P21/c monoclinic HfO2 with 12.5% Gd and 6.25% Si cation-site substitution and 3.12% compensating O-site vacancies, σ = 0, single SQS configuration, Hf26Gd4Si2O62 / r2SCAN+rVV10 (remark: not checked against measurements; 4f levels left out) / calculated band-gap energy (counting any defect levels) 4.15 eV
tetragonal (P42/nmc) ZrO2 with Dy on 18.8% of the cation sites and compensating vacancies on 4.69% of the O sites, stress-free, one quasi-random Zr26Dy6O61 cell / hybrid DFT (HSE06) (remark: not checked against measurements; the tetragonal cell is distorted, and is tetragonal only on average; nearer to cubic than to tetragonal; 4f levels left out) / calculated band-gap energy (counting any defect levels) 5.42 eV
ZrO2 in space group Pca2₁ (No. 29), 0% biaxial strain relative to the polar phase's (111) plane, lowest-energy orientation for this phase / HSE06 on r2SCAN+rVV10 geometries (remark: not checked against measurements) / calculated band-gap energy 5.52 eV
polar orthorhombic (Pca21) Hf0.5Zr0.5O2 with Dy on 12.5% of the cation sites and compensating vacancies on 3.12% of the O sites, stress-free, one quasi-random Hf14Zr14Dy4O62 cell / DFT (LDA) (remark: not checked against measurements; 4f levels left out) / calculated band-gap energy (counting any defect levels) 3.73 eV
polar orthorhombic (Pca21) HfO2 with Mo on 12.5% of the cation sites and compensating vacancies on 6.25% of the cation sites, stress-free, one quasi-random Hf26Mo4O64 cell, uniform polarization reversal with oxygen crossing the cation planes, through Pbcm / HSE06 on r2SCAN+rVV10 geometries / calculated band-gap energy (at the transition state) 3.17 eV
wurtzite AlN co-doped with In (16.7% of cation sites) and Gd (16.7% of cation sites), σ = 0, single SQS configuration, Al32In8Gd8N48 / hybrid DFT (HSE06) (remark: this method missed its lab check; 4f levels left out) / calculated band-gap energy (counting any defect levels) 3.33 eV
Ca/Ge co-substituted AlN in the layered hexagonal phase, kept flat, with cation-site fractions of 8.33% and 8.33%, respectively, σ = 0, single SQS configuration, Al40Ca4Ge4N48 / DFT (r2SCAN) (remark: the same calculation in HSE06 missed its lab check) / calculated band-gap energy (counting any defect levels) 2.72 eV
antipolar orthorhombic (Pbca) ZrO2 with Bi on 18.8% of the cation sites and compensating vacancies on 4.69% of the O sites, stress-free, one quasi-random Zr26Bi6O61 cell / HSE06 on r2SCAN+rVV10 geometries (remark: not checked against measurements) / calculated band-gap energy (counting any defect levels) 3.34 eV
perovskite BaTiO3 supercell of 8 formula units with 1 Ti replaced by Ba and 1 O removed, space group Cm, lowest-energy configuration sampled, fully relaxed at zero pressure / DD-PBE0 on r2SCAN+rVV10 geometries (remark: not checked against measurements) / calculated band-gap energy 4.26 eV
TiO2:Ba,H (rutile, 1 Ba_Ti + 2 H_i in 16 f.u.), relaxed to zero stress, lowest-energy configuration sampled, SG P1 / DD-PBE0 on r2SCAN+rVV10 geometries (remark: not checked against measurements; the rutile cell is partly reconstructed; the rutile cell can't hold a distortion that may lower it) / calculated band-gap energy 3.47 eV
rutile TiO2 supercell (16 formula units) with 1 Sn substituting for Ti, stress-free, space group Fmmm / DD-PBE0 on r2SCAN+rVV10 geometries (remark: not checked against measurements) / calculated band-gap energy 3.05 eV
wurtzite GaN co-doped with Ca (16.7% of cation sites) and Ti (16.7% of cation sites), (0001)-oriented film at +2% biaxial strain, single Ga32Ca8Ti8N48 special quasirandom structure / DFT (r2SCAN) (remark: the same calculation in HSE06 missed its lab check) / calculated band-gap energy (counting any defect levels) 1.75 eV